{"compound": "Zr-Fe-Co compound ZrFeCo", "space_group": "Imma, orthorhombic", "method": "r2SCAN + SOC", "magnetocrystalline anisotropy K [MJ/m³]": 0.57, "anisotropy energy E_ani [meV per magnetic atom]": 0.077, "μ₀H_K [T]": 1.9, "magnetic hardness parameter κ": 1.13, "theoretical maximum energy product [kJ/m³]": 112}
{"compound": "GaS", "space_group": "P-6m2", "method": "r2SCAN + SOC", "undoped electrical conductivity over relaxation time at 900 K [×10¹⁸ per Ω m s]": 8.4e-05}
{"compound": "La-Ir-Zn compound LaIr₄Zn₈", "space_group": "I4/mmm, tetragonal", "system": "193Ir Mössbauer effect", "method": "r2SCAN meta-GGA", "quadrupolar splitting for Ir [mm/s]": -4.57, "electric field gradient (EFG) Vzz at iridium nuclei [×10²¹ V/m²]": -29.3, "quadrupole asymmetry parameter for iridium": 0.26}
{"compound": "K₄AuO₄ (potassium gold oxide)", "space_group": "I4/m, tetragonal", "method": "r2SCAN meta-GGA", "magnitude of e²qQ/h at the Au site [MHz]": 120, "highest Au NQR frequency [MHz]": 59.9}
{"compound": "Fe-Co compound FeCo₄", "space_group": "C2/m, monoclinic", "method": "r2SCAN + SOC", "mL(Fe) with the spin axis along [−0.08 0 1] [μ_B]": 0.051, "mL(Fe) with the spin axis along [0.43 0 1] [μ_B]": 0.050}
{"compound": "BiFeO₆PbTi", "space_group": "Imm2, orthorhombic", "method": "r2SCAN + SOC", "orbital magnetic moment of iron with spins along the b axis [μ_B]": 0.019, "orbital magnetic moment of iron with spins along the a axis [μ_B]": 0.019}
{"compound": "zinc monosulfide", "space_group": "P3m1, trigonal", "system": "holes", "method": "HSE06 + SOC", "Seebeck coefficient (1e+18 cm⁻³ doping, 900 K) [μV/K]": 720, "Seebeck coefficient (1e+19 cm⁻³ doping, 900 K) [μV/K]": 522, "Seebeck coefficient (1e+20 cm⁻³ doping, 900 K) [μV/K]": 327, "Seebeck coefficient (1e+21 cm⁻³ doping, 900 K) [μV/K]": 149}
{"compound": "YMnIrGe2", "space_group": "I-4m2", "system": "193Ir Mössbauer spectrum", "method": "r2SCAN meta-GGA", "quadrupolar splitting for Ir [mm/s]": 0.69, "electric field gradient (EFG) Vzz at iridium nuclei [×10²¹ V/m²]": 4.48, "quadrupole asymmetry parameter for iridium": 0.12}